DFT results

formula	symmetry	system	theory	Seebeck coefficient at 300 K (doping 1e+18 per cm³) [μV/K]	Seebeck coefficient at 300 K (doping 1e+19 per cm³) [μV/K]	Seebeck coefficient at 300 K (doping 1e+20 per cm³) [μV/K]
BiScO4	Cmmm	electrons	HSE06 + spin-orbit coupling	-334	-153	-43